Simulation summary

1. dissociation step *SiCl2(CH3)2 → *SiCl2CH3 + *CH3 on the (0001) facet of Ru: RPBE//rev-vdW-DF2 (remark: not checked against measurements) reaction energy (each species adsorbed separately) -0.89 eV
2. dissociation step *MoO(C2H5)Cl2 → *MoOCl2 + *C2H5 on the (110) facet of Mo: rev-vdW-DF2 (remark: this method puts whole depositions too far uphill) reaction energy (each species adsorbed separately) -0.28 eV
3. I loss from SiCl2I* to give SiCl2* and I* on the Si-terminated (210) facet of TiSi (axis convention b < c < a): RPBE//rev-vdW-DF2 (remark: not checked against measurements) reaction energy (each species adsorbed separately) 0.13 eV
4. H-transfer step from adsorbed COH to the Ir(211) surface, COH* → CO* + H*: optB88-vdW//rev-vdW-DF2 (remark: not checked against measurements) reaction energy (each species adsorbed separately) -1.18 eV
5. clean Si(001)-2×1, with its top layer of Ge, reaction Al (second layer) + Ge (top layer) → Al (top layer) + Ge (second layer) (direct exchange between the top two layers; the two bonded atoms swap places directly, with no adatom or vacancy to help), 2.36 nm² cell: rev-vdW-DF2//r2SCAN+rVV10 (remark: not checked against measurements) reaction energy -0.49 eV, reaction energy (to the product, at the best site found) -0.35 eV
6. unpassivated, adsorbate-free Si(001) surface, 2×1, reaction H2O(g) → OH* + H* (dissociative adsorption) at neighbouring atoms of two dimers in one row (bare Si and bare Si), 2.36 nm² simulation cell: rev-vdW-DF2//r2SCAN+rVV10 (remark: not checked against measurements; the path was followed in a higher electronic state) reaction energy (from the separated reactants to the product) -2.14 eV
7. methylated amorphous SiO2 with 2.8 × 10¹⁴ Si-CH3/cm² and 1.4 × 10¹⁴ OH/cm² (SiOCH model), reaction O-H* + HfCp2Cl2 → O-Hf(C5H5)Cl2* + CpH (HfCp2Cl2 = dichlorobis(cyclopentadienyl)hafnium), 1.45 nm² periodic slab model: r2SCAN+rVV10 (remark: not checked against measurements; one patch of a glass that a learned potential made; the slab may have a lower form) reaction energy (from the separated reactants to the adsorbed products) -0.79 eV, reaction energy (from the separated reactants to the separated products) -0.44 eV, reaction energy (from the separated reactants to the separated products, with the surface annealed) -0.56 eV, desorption energy of the gaseous product 0.35 eV
8. reaction Rh(Me-amd)(CO)2* + O* → Rh(Me-amd)(CO)* + CO2* on Rh(111), Me-amd: N,N'-dimethylacetamidinate: rev-vdW-DF2 (remark: this method puts whole depositions too far uphill) reaction energy (each species adsorbed separately) 0.52 eV
9. amorphous TiO2 with 4.1×10¹⁴ OH/cm², reaction O-[C5H13O2Si]* + MoCl5 → O-MoCl4* + [C5H13O2Si]Cl* at a full inhibitor layer of trimethoxy(propyl)silane (bound by Si(nPr)(OMe)3 + H* → SiC5H13O2* + CH4O; 2.0 per nm²), less one molecule per cell,, 1.46 nm² periodic slab model: r2SCAN+rVV10 (remark: not checked against measurements; one patch of a glass that a learned potential made) reaction energy (from the separated reactants to the adsorbed products) -1.18 eV
10. amorphous Al2O3 with 7.2×10¹⁴ OH/cm², reaction CF3C2H4SH → C3H4F3S* + H* (by S-H scission), 1.11 nm² periodic slab model: rev-vdW-DF2//r2SCAN+rVV10 (remark: not checked against measurements; one patch of a glass that a learned potential made; the slab has a lower form) reaction energy (from the separated reactants to the adsorbed products) -0.55 eV
11. H-covered Si(001)-2×1, strained by −3.0% in its plane, reaction Ge (second layer) + Si (top layer) → Ge (top layer) + Si (second layer) (direct exchange between the top two layers; the two bonded atoms swap places directly, with no adatom or vacancy to help), 2.22 nm² cell: rev-vdW-DF2//r2SCAN+rVV10 (remark: not checked against measurements) reaction energy 0.08 eV
12. I transfer from adsorbed SiI3OC(CH3)(CHC(CH3)(O)) to the Si-terminated IrSi(011) surface (lattice constants b < a < c) to give SiI2OC(CH3)(CHC(CH3)(O))* and I*: optB88-vdW//rev-vdW-DF2 (remark: not checked against measurements; a lower, chelated state may have been missed) reaction energy (each species adsorbed separately) -1.77 eV
13. hydrogenated amorphous SiCN with 39 atomic percent hydrogen (simulated as Si36N22C28H54), reaction Si-N + H2 → Si-H + H-N of one molecule with one Si-N bond, one typical scissile bond (1.73 Å), attack at Si bearing 2 N and 2 C, leaving-group N attached to 1 H and 2 Si at 121° and 123° to the scissile bond: PBE0-D3(BJ) on r2SCAN+rVV10 geometries (remark: the same calculation in r2SCAN+rVV10 missed its lab check on reaction energies; the glass is a bond-switching model) reaction energy (from the free gas and the empty glass, negative if favourable) 1.05 eV
14. reaction cyclo[CH(Si)CHCHCHCH]* → (Cp)* + Si* on Si-terminated PtSi(011) (axes b < a < c): RPBE//rev-vdW-DF2 (remark: not checked against measurements) reaction energy (each species adsorbed separately) 0.25 eV
15. *Al(CH3)2Cl2 → *Al(CH3)2Cl + *Cl on Al3Ti(110) (Al-terminated): r2SCAN+rVV10//rev-vdW-DF2 (remark: this method puts whole depositions too far uphill; an adsorbate has partly split) reaction energy (each species adsorbed separately) 0.12 eV
16. reaction ScCl* → Sc* + Cl* on Sc/Si-terminated ScSi(010) (axes c < a < b): rev-vdW-DF2 (remark: this method puts whole depositions too far uphill; the program warned about an electronic state) reaction energy (each species adsorbed separately) 0.58 eV